## monoclinic HfO2 in P21/c, P_Hf defect, charge +1, C1 symmetry, local vibrational mode: the 3rd highest of 4, mainly a stretch of O-P
DFT (r2SCAN) results
mode kinetic energy fraction on O at 1.56 Å from the defect P atom (higher value of 2 such neighbors): 0.54
kinetic energy distribution (KED) fraction for the P atom in the defect: 0.20
modal KE fraction (O neighbour, 1.53 Å from defect P): 0.14
mode kinetic energy fraction on O at 1.56 Å from the defect P atom (lower value of 2 such neighbors): 0.08

## diamond cubic Si in Fd-3m, C_Si-Cl_i, charge -1, Cs but nearly C3v symmetry, local vibrational mode: the highest of 3
DFT (r2SCAN) results
kinetic energy distribution (KED) fraction for the C atom in the defect: 0.80
squared amplitude of the normalised mass-weighted eigenvector on a Si atom 1.90 Å from the defect C, larger of 2 such values: 0.11
fraction of the mode's kinetic energy on a Si atom 1.90 Å from the defect's C atom (smaller fraction of 2 such atoms): 0.09
vibration angle of the defect's C atom from a ⟨110⟩ direction: 5 deg